cubic Pt (platinum) (space group Fm-3m), freestanding 1.13 nm (111) film, 5 atomic planes, ordered array of 7.5 O adatoms per nm² on the upper surface, at 300 K, current flow in the [10-1] direction by DFT (PBEsol) (remark: not checked against measurements) → ballistic conductance per width 16.7 G₀/nm, ballistic conductance per cross-sectional area 1.15 ×10¹⁵ S/m², ratio to the bulk's ballistic conductance per area 0.537, ratio to the bulk's conductivity (at the same constant relaxation time) 0.302, ratio to the clean film's ballistic conductance (along the same crystal direction) 0.590
4H-silicon carbide, carbon vacancy paired with silicon-site magnesium (V_{C}–Mg_{Si}), 4H polytype, charge -2, on the C site with 4 Si at 1.88 to 1.90 Å and the Si site with 4 C at 1.88 to 1.89 Å, atom: C with 3 Si at 1.81 to 1.82 Å and 1 Mg at 2.10 Å, 2.1 Å from the defect by PBEsol ΔSCF on r2SCAN geometries (remark: such values missed their lab check) → core-level C 1s binding-energy shift (relative to the same site in the perfect crystal) -1.85 eV, core-level C 1s binding-energy shift (relative to the mean over C's sites in the perfect crystal) -1.87 eV
InP (indium phosphide), phosphorus antisite on the indium site paired with a phosphorus antisite on the indium site (P_{In}–P_{In}), charge +2, Cs symmetry, local vibrational mode: the highest of 12 found about its light atoms, shared by the defect's P and P by r2SCAN meta-GGA (remark: the defect has a further local mode, which wasn't calculated; further local modes may be missing; may depend on the cell's size and k-points) → share of the mode's kinetic energy (on the defect's P with the longer distance to its nearest P) 0.33, share of the mode's kinetic energy (on a P 2.25 Å from the defect's P, the higher in share of 2 such) 0.28, share of the mode's kinetic energy (on the defect's P with the shorter distance to its nearest P) 0.18, share of the mode's kinetic energy (on a P 2.25 Å from the defect's P, the lower in share of 2 such) 0.07, share of the mode's kinetic energy (on a P 2.29 Å from the defect's P, the higher in share of 2 such) 0.03, share of the mode's kinetic energy (on a P 2.29 Å from the defect's P, the lower in share of 2 such) 0.03
one H2 molecule on free-standing graphene with a 16-atom hole (four rings, fused as in pyrene) whose 10 rim atoms are replaced by O by HSE06-D3(BJ) on r2SCAN+rVV10 geometries (remark: r2SCAN+rVV10 missed its lab check on the few such cases measured; partly strain, at r2SCAN+rVV10's lattice constant) → barrier to pass through the sheet from its physisorption well 0.012 eV
Al2O3(0001) (α phase, bare surface), reaction AlCl3(NMe3)* + NMe3(g) → AlCl3(NMe3)2* at a top Al atom (originally bonded to 3 O), periodic surface cell, 1.37 nm² in area by RPBE//r2SCAN+rVV10 (remark: not checked against measurements; a state may be metastable) → reaction energy of the ligand's uptake 0.24 eV
Ru(dmpd)2 adsorbed on Ru(10-15) precovered with 11.8 H per nm², 1.69 nm² cell, dmpd: 2,4-dimethylpentadienyl by optB88-vdW//rev-vdW-DF2 (remark: the same calculation in rev-vdW-DF2 missed its lab check on clean surfaces; an adsorbed state may be short-lived) → adsorption energy (negative if bound) -2.06 eV
α-SiO2 (cristobalite) (101) functionalized with 4.9 OCH3 groups per nm², etch step (*O)3Si(OCH3) + HF(g) + HF(g) → (*O)2SiF(OCH3) + *OH + HF(g) (HF breaking the Si-O back bond, with a second HF as the proton's relay), simulation box with 1.63 nm² in-plane area by RPBE//r2SCAN+rVV10 (remark: r2SCAN+rVV10 missed its lab check on barriers; a better way to the gas may need less) → overall barrier (largest rise from any state to a later one, desorption included) 1.71 eV
the gas-phase dissociative electron attachment e⁻ + Sc(NMe2)2(OH) → Sc(NMe2)(OH)⁻ + NMe2 by B2GP-PLYP-D3(BJ)//ωB97X-D3(BJ) (remark: not checked against measurements) → thermochemical threshold energy at 0 K 3.15 eV
amorphous indium gallium zinc oxide with an atomic ratio of In:Ga:Zn = 5:1:3, In atom (bonded to 5 O at 2.05 to 2.57 Å), non-defective cell, melt-quench realization 5 by r2SCAN meta-GGA (remark: such values missed their lab check, which had only other elements; a learned potential made the glass; the sign means little, as η is near 1) → quadrupole coupling C_Q of ¹¹⁵In 331 MHz, field-gradient asymmetry η 0.99
zircon-type ZrSiO4, interstitial hydrogen paired with oxygen-site fluorine (H_{i}–F_{O}), charge -1, spin 1/2, about C1 symmetry, nucleus: O with 1 Si at 1.65 Å and 2 Zr at 2.17 to 2.25 Å, 4.49 Å from the atom with the most spin by r2SCAN on HSE06 geometries → net spin on the atom (in its Voronoi cell) 0.002 electrons
amorphous Ga-Zn oxide (Ga:Zn = 1:1), mean spectrum of 64 random O atoms, defect-free, 1 eV broadening, energy scale calibrated to ZnO's measured peak by LAK with a full core hole on r2SCAN geometries (remark: not checked against measurements; a learned potential made the glass) → peak cross-section of the O K-edge absorption (the only peak) 1.03 Mb
the aqueous oxidation of the Ge-Si bond of Ge(SiH3)3-SiH3 (a cluster model of SiGe) by H2O2 with F⁻, 3 further explicit waters, etchant at 1 mol/L, its parts already together, an alternative to the lowest path found, multistep oxidation by ωB97M-V/SMD//B3LYP-D4 (remark: this method missed its lab check; rough, as a constrained structure stands in for a saddle; ωB97M-V's barriers for Ge and SiGe are far above those from measured etch rates) → Gibbs energy barrier at 25 °C (largest rise from the reactants or any minimum reached first) 86.3 kJ/mol
wurtzite ZnO, B on Zn's site, charge +1 by PBEsol (partly with r2SCAN force constants) + T-matrix (remark: not checked against measurements; the defect's scattering is probably a little low; a charged defect's resonance can depend on the cell's size) → lowest resonant phonon-scattering frequency (sharp or broad, from the scattering phase shifts) 4.8 THz
Sn-O bond-breaking step in wet etching of a tin-oxo resist by aqueous HF (cluster model Sn(CH3)2(OH)-OSn(OH)2CH3), 3 extra explicit H2O, [etchant] = 1 M, incoming ligand coordinates to the metal first by ωB97M-V/SMD//B3LYP-D4 (remark: this method missed its lab check; no saddle was found, so a constrained structure stands in for it; includes the metal's uptake of water; the metal may hold too few waters; forms with a further bridge, which can be much lower, were left out) → Gibbs energy of the third transition state relative to the separated reactants (Sn-O forms and Sn-O breaks, 25 °C) -10.5 kJ/mol
Cu replacing In near the interface of an amorphous HfO2 layer on amorphous In3GaZn2O8, within a-In3GaZn2O8, 0.6 Å beyond interface 2, first shell of 6 O by HSE06 hybrid DFT (remark: one site in one model; not converged with the cell's size) → effective correlation energy U (charge -1) 2.38 eV
(Ge, Sn) co-doped monoclinic ZrO2 (P21/c) with 6.25% Ge and 6.25% Sn on the cation sites, cell and ions relaxed to zero stress, single Zr28Ge2Sn2O64 SQS cell by DFT (PBEsol) (remark: not checked against measurements) → energy relative to the polar Pca21 phase -36.8 meV per formula unit